Computed values

## clean β-Si3N4(10-10) surface, Cl atom (bonded to Si) of intact adsorbed SiH2Cl2, coverage 0.76 per nm²
r2SCAN+rVV10 results
remark: at best metastable, as a reacted form is lower
Cl–Si bond length: 2.03 Å
height along the surface normal, measured from the adsorbate-free slab's topmost heavy atom: 4.5 Å

## zinc-blende ZnS(110) at 1 ML H2S (one per top Zn), a third of it split into SH and H, Cl atom (in Cl5Si2; bonded to Si; accepting an H bond from S; one of 5 alike) of the adsorbed product of the step S-H* + Si2Cl6 → S-Si(SiCl3)Cl2* + HCl (SiCl3 = trichlorosilyl), coverage 0.82 per nm²
r2SCAN+rVV10 results
remark: the surface is metastable, as it has a lower form; the product may have lower forms
Cl–Si bond length: 2.08 Å
H···A distance as acceptor A in S–H···A: 2.49 Å
height along the surface normal, measured from the adsorbate-free slab's topmost heavy atom: 1.8 Å